Cs₃Rb₂I₅, (100) slab, about 8 Å thick ({211} on the underlying cubic axes), with K for the outermost Cs | DFT-HSE06 | ionization energy: 5.7 eV
orthorhombic Rb₃AuSn₄ [Pmmn, orthorhombic], (100)-oriented surface, 7.1 Å film | DFT-PBEsol | ionization energy: 3.0 eV
tetragonal Mg₃AgCu₂ [P4/mmm, tetragonal], (110)-oriented surface, 4.4 Å film | r2SCAN+SOC | work function: 3.7 eV
orthorhombic Ba₂SnBi₂ [Immm, orthorhombic], (010)-oriented surface, 11.1 Å film | DFT-r2SCAN | surface energy: 0.4 J/m2
In3GaTe4 [R-3m], (11-20) surface, 8.6 Å film | DFT-r2SCAN | surface energy: 0.2 J/m2
orthorhombic Sc₃As₂ [Pnma, orthorhombic], substitutional Zn impurity at the As site (7-fold site), 1 in 16 | DFT-PBEsol | density of states within about 0.4 eV of the Fermi level: 0.842 states/eV per atom
rhombohedral Hf₃ZrSe₈ [R-3m, rhombohedral] | HSE06+D3(BJ) | energy of formation: -1.5 eV/atom
tetragonal Mg₂BiO₄ [I4₁/amd, tetragonal], neutral vacant O site, 28-atom cell, from the pure elements | optPBE-vdW (remark: doubtful: it includes the strain energy of another functional's geometry) | defect formation energy: 1.5 eV
tetragonal CaPdAuGa₂ [P4/nmm, tetragonal], (100)-oriented surface, 4.2 Å film | PET-OMat-S (machine-learned potential) | surface energy: 0.7 J/m2
orthorhombic Cu₁₂AlAg₃ [Immm, orthorhombic] | DFT-r2SCAN | volume: 13 Å³/atom
orthorhombic Pd₅Ag₂Au₂Sn₃ [Imm2, orthorhombic] | DFT-HSE06 (remark: doubtful: it includes the strain energy of another functional's geometry) | energy of formation: -0.4 eV/atom
Ta₂Se, neutral vacant Ta site (14-fold site) in a sheet, 54-atom cell, Se-rich | PET-OMat-S (machine-learned potential) | defect formation energy: 2.4 eV